As1 Fe1 O1 Sr1 in No. 6 by r2SCAN → V/N 17.8 Å^3/atom
rubidium cerium mercury oxide RbCeHgO3 in No. 59 by r2SCAN → V/N 19.2 Å^3/atom
sodium vanadium tungsten iodide NaVWI6 in No. 84 by HSE06 → V/N 36.7 Å^3/atom
S1 Sc2 Te2 in No. 15 by r²SCAN+rVV10 → V/N 26.6 Å^3/atom
magnesium vanadium oxide MgV2O5 in No. 63 by r2SCAN → V/N 12.6 Å^3/atom
Hf3In2Ga intermetallic in No. 57 by r2SCAN → V/N 20.6 Å^3/atom
Cr2IrSe5 in P-1 by r²SCAN+rVV10 → V/N 19.7 Å^3/atom
ordered Hg0.4Zn0.6Te in No. 5 by r2SCAN → V/N 31.1 Å^3/atom
lithium silver fluoride LiAg2F6 in No. 15 by r2SCAN → V/N 12.7 Å^3/atom
Zr3P4S10 in C2/m, no spin by r²SCAN+rVV10 → V/N 24.1 Å^3/atom
Ba4 Ir5 Ni5 O30 Rb6 in No. 166 by r2SCAN → V/N 13.9 Å^3/atom
Ge1 Te4 Y2 in No. 74 by r²SCAN+rVV10 → V/N 32.1 Å^3/atom